Calculated properties

## W single adatom on wurtzite-structure ZnO (10-10), no adsorbates
r²SCAN+rVV10 results
remark: this method missed its lab check on barriers; a lower site may have been missed; the adatom is metastable, as it's lower once it enters or rearranges the surface; it may sink or react before it hops; may depend on the cell and k-mesh; assumes that the spin changes freely along the path
ΔE_hop, easy direction: 0.414 eV
hopping diffusion barrier along the second easiest direction: 2.199 eV

## single Co adatom on Ru(0001) with Zn in a quarter of its top layer
DFT (PBEsol) results
remark: not checked against measurements; the added element's arrangement is assumed
ΔE_hop, easy direction: 0.940 eV

## single H atom adsorbed on clean AlN(10-10)
DFT (PBEsol) results
remark: the same calculation in r2SCAN+rVV10 missed its lab check on barriers
ΔE_hop, easy direction: 1.547 eV
hopping diffusion barrier along the second easiest direction: 1.762 eV

## atomic Fe on a single SnS2 sheet (1T polytype, isolated adatom)
DFT (PBEsol) results
remark: the same calculation in r2SCAN+rVV10 missed its lab check on barriers
ΔE_hop, easy direction: 1.043 eV

## single tin atom on the (100) face of palladium
RPBE results
remark: the same calculation in r2SCAN+rVV10 missed its lab check on barriers; the slab's magnetism may be an artefact
ΔE_hop, easy direction: 0.794 eV

## single Ti adatom on bare CoSi2(111), ending in a Si-Co-Si trilayer
rev-vdW-DF2 results
remark: the same calculation in r2SCAN+rVV10 missed its lab check on barriers
ΔE_hop, easy direction: 1.537 eV

## single adatom of Hf on a one-layer-thick WS2 sheet
HSE06//r²SCAN+rVV10 results
remark: the same calculation in r2SCAN+rVV10 missed its lab check on barriers; the adatom is metastable, as it's lower once it enters or rearranges the surface; functionals disagree on its spin
ΔE_hop, easy direction: 0.765 eV

## single W adatom on Cu(111) with Sb in a quarter of its top layer
r²SCAN+rVV10 results
remark: not checked against measurements; the adatom is metastable, as it's lower once it enters or rearranges the surface; functionals disagree on its spin; the added element's arrangement is assumed
ΔE_hop, easy direction: 0.412 eV
exchange-mechanism migration barrier of the adatom at the surface: 0.730 eV

## isolated Pt_ad on Mo(110) (biaxial tension, ε = 1.5%)
r²SCAN+rVV10 results
remark: not checked against measurements
ΔE_hop, easy direction: 0.570 eV

## single Ti atom adsorbed on Al(111) at a biaxial strain of −3%
r²SCAN+rVV10 results
remark: not checked against measurements; functionals disagree on its spin
ΔE_hop, easy direction: 0.074 eV

## a single Pd adatom on bare monoclinic HfO2(-111)
DFT (PBEsol) results
remark: the same calculation in r2SCAN+rVV10 missed its lab check on barriers
ΔE_hop, easy direction: 0.647 eV

## single nickel atom on the (100) face of iridium
DFT (PBEsol) results
remark: the same calculation in r2SCAN+rVV10 missed its lab check on barriers; functionals disagree on its spin
ΔE_hop, easy direction: 0.916 eV
exchange-mechanism migration barrier of the adatom at the surface: 1.439 eV

## single fluorine atom on the (100) face of gold
r²SCAN+rVV10 results
remark: this method missed its lab check on barriers
ΔE_hop, easy direction: 0.136 eV

## single yttrium atom on the (110) face of tungsten
DFT (PBEsol) results
remark: the same calculation in r2SCAN+rVV10 missed its lab check on barriers
ΔE_hop, easy direction: 0.302 eV

## isolated Ru_ad on Ag(111) (biaxial tension, ε = 3%)
r²SCAN+rVV10 results
remark: not checked against measurements
ΔE_hop, easy direction: 0.039 eV

## a single O adatom on Mg(0001)
RPBE results
remark: the same calculation in r2SCAN+rVV10 missed its lab check on barriers
ΔE_hop, easy direction: 0.758 eV